Simulation summary

When Hf2Ir2Zn (P4/mbm, no. 127) is calculated with r2SCAN, the DOS near EF (about ±0.2 eV) is 0.614 states/eV per atom.

We ran PBEsol on CaScAl6 (P4/mmm) and found that its DOS near EF (about ±0.2 eV) is 0.349 states/eV per atom.

When Mg4ZrAg5 (P4/mmm) (+1% biaxial strain in the (110) plane, other dimensions held) is calculated with r2SCAN, the DOS near EF (about ±0.2 eV) is 0.467 states/eV per atom, the strain-induced change in total energy is 2.037 meV/atom and the mean in-plane stress (negative in compression) is 1.740 GPa.

We ran BLYP on FeB (Pnma, no. 62) (NSP calculation) and found that its DOS near EF (about ±0.2 eV) is 1.218 states/eV per atom.

We ran SCAN on YPdAu4 (R3m, no. 160) and found that its DOS near EF (about ±0.2 eV) is 0.468 states/eV per atom.

When LaFe2Ga (P6_3/mmc, no. 194) (constrained to the LaFe2Si lattice) is calculated with WC, the DOS near EF (about ±0.2 eV) is 0.973 states/eV per atom, the spin polarization P close to the Fermi level is -34.15 % and the largest local magnetic moment (spin contribution) is 1.821 μB.

We ran HISS on LiLaAu2Zn2 (C2/m) and found that its DOS near EF (about ±0.2 eV) is 0.445 states/eV per atom.

When PbPd6Bi (P4/mmm, no. 123) (constrained to the TiPd6Bi lattice) is calculated with r2SCAN (remark: doubtful: the k-mesh, or the interpolation on it, may be too coarse), the DOS near EF (about ±0.2 eV) is 0.430 states/eV per atom.

When Hf5Co4Ge (P4/mmm, no. 123) is calculated with PBEsol, the DOS near EF (about ±0.2 eV) is 0.902 states/eV per atom and the spin polarization P close to the Fermi level is -11.23 %.

When TaCo2 (Fd-3m, no. 227) is calculated with PBEsol+SOC, the DOS near EF (about ±0.2 eV) is 1.412 states/eV per atom, the largest local magnetic moment (spin contribution) is 0.285 μB and the max. abs. orbital moment on a single atom is 0.021 μB.

We ran r2SCAN on CdHgSeTe (P4/nmm) and found that its DOS near EF (about ±0.2 eV) is 0.423 states/eV per atom.

We ran vdW-DF-C09 on ZrSnSe4 (P2/m, no. 10) (constrained to the ZrPtSe4 lattice) and found that its DOS near EF (about ±0.2 eV) is 0.159 states/eV per atom.